Calculations on the point defect Mn_Ga in hexagonal GaN (charge +2, spin 1, about C3v symmetry, nucleus: Ga with 4 N at 1.94 to 1.95 Å, 5.51 Å from the atom with the most spin, mean of 3 alike) with r2SCAN on HSE06 geometries yield a quadrupole coupling eQVzz/h of ⁶⁹Ga of -2.58 MHz and a net spin on the atom (in its Voronoi cell) of 0.000 electrons.
With rev-vdW-DF2//r2SCAN+rVV10, we obtain for the reaction Hf* + F* + SiH4(g) → HfH* + SiH3F(g) at a top Hf atom (originally bonded to already come out onto the surface, 6.3 Å from its site, and has 6 F) on m-HfO2(-111) fluorinated to 18.3 F per nm² (in a rebuilt form of the surface, 1.31 nm² cell) (remark: not checked against measurements; the surface has many rebuilt forms, and lower ones may exist; the surface is metastable, as it has a lower form) a reaction energy of the ligand's uptake of 1.23 eV.
Calculations on the gas-phase dissociation Y(vinyl)Cl2 → Y(vinyl)Cl + Cl with ωB97M-V//ωB97X-D3(BJ) (remark: not checked against measurements) yield a bond dissociation energy at 0 K of 5.42 eV.
With PBEsol ΔSCF on r2SCAN+rVV10 geometries, we obtain for a Cl atom (bonded to Zn, and to In of the surface) of intact adsorbed ZnCl2 on bare amorphous InGaZnO4 (coverage 0.86 per nm²) (remark: its lab check passed, but had no case like this; one small patch, and a learned potential made the glass) a core-level Cl 2p3/2 binding energy (from the vacuum level of the adsorbate-free surface, calibrated to one measured line) of 204.53 eV.
With PBEsol, we obtain for the band of the Ge-Cl stretch of Cl bonded to Ge (mixed with the motion of the slab's own bonds; 8 modes per cell) on (2×1)-reconstructed Ge(100) surface with each dimer atom capped by a single Cl (1.3 nm² cell) a harmonic wavenumber (intensity-weighted mean) of 407 cm-1.
Calculations on a neutral Ir atom interacting with a neutral Bi atom in vacuum (lowest electronic state found) with scalar-relativistic r2SCAN yield an energy of the next electron configuration found above the lowest (1.2 Å apart) of 0.92 eV, an energy of the next electron configuration found above the lowest (1.3 Å apart) of 0.75 eV, an energy of the next electron configuration found above the lowest (1.4 Å apart) of 0.56 eV, an energy of the next electron configuration found above the lowest (1.5 Å apart) of 0.41 eV, an energy of the next electron configuration found above the lowest (2 Å apart) of 0.68 eV and an energy of the next electron configuration found above the lowest (2.2 Å apart) of 0.18 eV.
Calculations on polar orthorhombic (Pca21) Hf0.5Zr0.5O2 with Ti on 6.25% of the cation sites (clamped to the polar phase's (001) plane at 0% biaxial strain, in its own lowest orientation, one quasi-random Hf15Zr15Ti2O64 cell) with HSE06 on r2SCAN+rVV10 geometries (remark: not checked against measurements) yield a calculated band gap (counting any defect levels) of 4.67 eV.
Calculations on 1T-PtS2 monolayer, free-standing, with adjacent upper-face and lower-face S vacancies at minimum separation and one Hf atom with rev-vdW-DF2 on r2SCAN+rVV10 geometries (remark: the same calculation in r2SCAN+rVV10 missed its lab check; the empty opening is metastable; a lower state that displaces an atom of the sheet isn't counted; a site away from the opening is lower) yield a binding energy (at its deepest site, against the free atom, positive if bound) of 8.00 eV and an energy relative to an adatom on the pristine sheet (at its deepest site) of -2.48 eV.
Calculations on the aqueous cleavage of the Si-O bond of Si(CH3)2-O in the ring Si(CH3)2O(SiH2O)2 (a cluster model of a low-k organosilicate) by water (helped by H3PO4) (3 further explicit waters, etchant at 1 mol/L, direct path with no adduct) with LC-ωPBE-D3(BJ)/SMD//B3LYP-D4 (remark: this method missed its lab check; the change with temperature is unreliable) yield a log10 of the Eyring rate per bond in s⁻¹ (80 °C, 1 mol/L of etchant) of -2.1 and a log10 of the Eyring rate per bond in s⁻¹ (160 °C, 1 mol/L of etchant) of -1.2.
With RPBE on rescaled rev-vdW-DF2 geometries, we obtain for Si_Al in RhAl(110) (Al/Rh-terminated, site depth 2.2 Å) (remark: the same calculation in rev-vdW-DF2 missed its lab check on pure metals) a substitution energy (Si taken from solid Si, Al returned to solid Al) of 0.50 eV and a segregation energy (from the like site 4.3 Å deep, negative if this site is favored) of -0.24 eV.
Calculations on GeCl4 adsorbed on adsorbate-free Si(100) with p(2×2) dimer buckling (1.18 nm² cell, gas at 10 Pa) with transition-state theory on optB88-vdW//r2SCAN+rVV10 (remark: not checked against measurements; a lower, reacted state exists) yield a log10 of the equilibrium fractional coverage by the intact molecule, ignoring reactions (250 °C) of -6.9.
Calculations on an adlayer of CH3C on Al-terminated θ-CuAl2(001) (1.46 nm² cell) with optB88-vdW//rev-vdW-DF2 (remark: not checked against measurements; the surface itself rearranges) yield a mean formation energy per adsorbate (5.5 per nm², against CH4(g) and H2(g)) of 1.26 eV, a mean formation energy per adsorbate (6.8 per nm², against CH4(g) and H2(g)) of 1.54 eV, a mean formation energy per adsorbate (8.2 per nm², against CH4(g) and H2(g)) of 1.71 eV, a mean formation energy per adsorbate (8.9 per nm², against CH4(g) and H2(g)) of 1.92 eV, a mean formation energy per adsorbate (9.6 per nm², against CH4(g) and H2(g)) of 2.09 eV and a mean formation energy per adsorbate (10.9 per nm², against CH4(g) and H2(g)) of 2.37 eV.
With r2SCAN+rVV10, we obtain for a Ti atom (bonded to 4 F, and to 2 O of the surface) of intact adsorbed TiF4 on amorphous SiO2 with 4.1 OH groups/nm² (coverage 0.69 per nm²) (remark: one small patch, and a learned potential made the glass; the surface is metastable, as it has a lower form) a shortest bond length Ti-F of 1.75 Å, a longest bond length Ti-F of 1.87 Å, a shortest bond length Ti-O (to the surface) of 2.21 Å, a longest bond length Ti-O (to the surface) of 2.27 Å and a height above the adsorbate-free surface's top heavy atom of 1.2 Å.
With r2SCAN + Landauer transport, we obtain for O at the Σ13 (510)[001] symmetric tilt grain boundary in bcc Mo (interstitial, 1.32 solute atoms per nm²) (remark: this method missed its lab check on pure metals' clean boundaries; may not be converged) a specific resistance added to the clean boundary's of 0.115 fΩ m², a specific resistance of 0.703 fΩ m², a mean electron reflection probability of 46.4 % and a Landauer conductance per area of 0.6608 ×10¹⁵ S/m².
With r2SCAN-D4//PBE0-D3(BJ), we obtain for the gas-phase reaction SiH3(tBu) → SiH4 + Me2C=CH2 (remark: not checked against measurements) a reaction enthalpy at 298 K of 98.7 kJ/mol.
With HSE06, we obtain for a regular Si-Si bond with added H and NH2 near the interface of SiO2 on Si(001) (model 2) (1.9 Å into the Si from interface 1) (remark: one site in one model; shallow levels aren't counted; a lower structure may be missing) a stable charge across the gap of Si of 0.00 e.
Calculations on the gas-phase reaction Ta(NtBu)(NEt2)3 → Ta(NtBu)(NHEt)(NEt2)2 + C2H4 with PBE0-D3(BJ) yield a magnitude of the transition state's imaginary frequency of 735 cm-1, a C-H distance in the transition state (breaking bond) of 1.753 Å, a N-C distance in the transition state (breaking bond) of 1.558 Å and a N-H distance in the transition state (forming bond) of 1.129 Å.
With rev-vdW-DF2, we obtain for the elementary reaction Ru(CH3C(CH2)CH3)F4* → RuF4* + CH3C(CH2)CH3* on the Al termination of RuAl(100) (remark: this method missed its lab check; only an estimate, as no saddle converged) an activation barrier from the adsorbed reactant of 0.90 eV.
With r²SCAN, we obtain for monoclinic (P21/c) HfO2 with La on 9.38% of the cation sites and P on 9.38% of the cation sites (stress-free, one quasi-random Hf26La3P3O64 cell) (remark: not checked against measurements) a mean optical permittivity of 4.32.
With LC-ωPBE-D3(BJ)/SMD//B3LYP-D4, we obtain for the aqueous oxidation of the Si-Si bond of Si(OSiH3)(SiH3)(OH)-SiH3 (a cluster model of silicon with oxygen) by peracetic acid (3 further explicit waters, etchant at 1 mol/L, multistep oxidation) (remark: this method missed its lab check) a Gibbs energy barrier at 25 °C (largest rise from the reactants or any minimum reached first) of 96.8 kJ/mol and a log10 of the Eyring rate per bond in s⁻¹ (25 °C, 1 mol/L of etchant) of -4.2.
With r2SCAN+rVV10//rev-vdW-DF2, we obtain for Al(CH2CHCH2)(CH3) adsorbed on Al/Ni-terminated NiAl(110) (remark: the same calculation in rev-vdW-DF2 missed its lab check) a formation energy (against Al(s), CH4(g) and H2(g)) of 2.84 eV.
Calculations on the gas-phase dissociation TaCl5(thf) → TaCl5 + THF (thf: tetrahydrofuran) with B2GP-PLYP-D3(BJ)//ωB97X-D3(BJ) (remark: not checked against measurements) yield a bond dissociation energy at 0 K of 1.24 eV.
Calculations on interstitial oxygen in a monoclinic HfO2(010) stack between TiN(001) electrodes (2.1 Å from the electrode's outer plane at interface 1, 9.4×10¹³ per cm²) with LAK (remark: one site in one model; the defect moves or rebonds away from this site; includes another atom's leaving its site; includes a wider rearrangement of the stack; only its sign was checked against measurements) yield a shift of the electron barrier (positive if the effective work function rises) of 0.62 eV.
Calculations on the point defect V_Si in 4H-SiC (on the quasi-cubic site of Si, net spin 3 μB at charge -1 and 2 μB at charge -2, in a metastable form at charge -1) with HSE06 + one-dimensional multiphonon theory (remark: from an extrapolated curve; such values missed their lab check badly, and real capture can be far faster) yield a direct multiphonon capture cross-section at 300 K (electron capture at charge -1) of 1e-19 cm², a direct multiphonon capture cross-section at 150 K (electron capture at charge -1) of 2.5e-20 cm², a direct multiphonon capture cross-section at 450 K (electron capture at charge -1) of 2.3e-19 cm², a direct multiphonon capture coefficient at 300 K (electron capture at charge -1) of 2e-12 cm³/s and an activation energy of the capture cross-section near 300 K (electron capture at charge -1) of 0.05 eV.
With rev-vdW-DF2, we obtain for solid Sc(iPr-guan)3 (molecular crystal, space group P-1, 2 formula units per primitive cell) a density of 1.112 g/cm³ and a lowest optical phonon wavenumber at Γ of 30 cm-1.
With rev-vdW-DF2//r2SCAN+rVV10, we obtain for the reaction O-H* + Sn(OMe)4 → O-Sn(OMe)3* + MeOH (first ligand exchange) on hydroxylated wurtzite ZnO(0001), with 5.6 bridging OH per nm² (1.08 nm² cell) (remark: not checked against measurements; other bonds change too; the polar slab has an unscreened field) an adsorption energy before reaction (negative if bound) of -2.83 eV.
With LDA, we obtain for a rutile cell of 8 TiO2 formula units with 2 Ti replaced with Sc and 1 O atom removed (lowest arrangement found, (110) film clamped to the lattice of IrO2, space group Imm2, the ideal rutile cell's axes a ≤ b) (remark: the same calculation in r2SCAN+rVV10 missed its lab check; for one orientation of the dopants; r2SCAN+rVV10 missed a lab check of how strain shifts anatase's soft mode; undoped rutile TiO2 comes out much too soft) a soft-mode frequency along a of 211 cm-1, a soft-mode frequency along b of 211 cm-1, a soft-mode frequency along c of 89 cm-1, a soft-mode share of the ionic permittivity along a of 0.12, a soft-mode share of the ionic permittivity along b of 0.12 and a soft-mode share of the ionic permittivity along c of 0.21.
With HSE06, we obtain for tungsten on the gallium site with added hydrogen near the interface of a-Al2O3 on a-InGaZnO4 (2.4 Å into the amorphous InGaZnO4 from interface 1) (remark: one site in one model) a net spin moment (charge state +4) of 0.00 μB.
With HSE06, we obtain for an O atom (bonded to 4 Al at 1.78 to 2.11 Å; 5.4 Å into the amorphous Al2O3 from the interface) in a stack of amorphous Al2O3 layer on a bixbyite-structured In2O3(001) substrate (remark: one small model of the interface) an intrinsic-atomic-orbital (IAO) charge of O (ground state) of -0.86 e.
Calculations on the reaction GaMe3 → C3H8Ga* + H* (by C-H scission, with the H going to the surface's N; GaMe3 = trimethylgallium) on pristine (100) surface of TiN (1.16 nm² cell, gas at 10 Pa) with transition-state theory on optB88-vdW//r2SCAN+rVV10 (remark: r2SCAN+rVV10 missed its lab check on sticking probabilities; with estimated vibrations) yield a log10 of the rate constant of the reaction from the adsorbed state in s⁻¹ (250 °C) of 0.9.
Calculations on the reaction of SiHCl3 with (CH3)2NNH2 to form SiCl3NHN(CH3)2 and H2 in the gas phase with PW6B95-D3(BJ)//ωB97X-D3(BJ) (remark: the same calculation in ωB97M-V missed its lab check on activation energies) yield an activation enthalpy at 298 K (from separated reactants, singlet path) of 145.6 kJ/mol.
Calculations on wurtzite Zn0.67Mg0.33O with 6.25% uncompensated vacancies on the oxygen sublattice (stress-free, one quasi-random Zn32Mg16O45 cell, single domain) with r²SCAN (remark: the same calculation in r2SCAN+rVV10 missed its lab check) yield a piezoelectric constant d33 of 13.3 pm/V, a piezoelectric constant d31 of -5.8 pm/V, a piezoelectric constant d15 of -7.7 pm/V and a piezoelectric constant d33,f of a clamped film (along c) of 7.28 pm/V.